First-principles data

Au4PdY (F-43m) by SevenNet-0 (machine-learned potential) → cell volume per atom 19.8 Å3/atom
Y3Al9N2 (P-3m1), in the unit cell of Al9In3N2 by r2SCAN meta-GGA → average nearest-neighbor distance 2.417 Å, d_avg (Y site to first-shell neighbours) 2.918 Å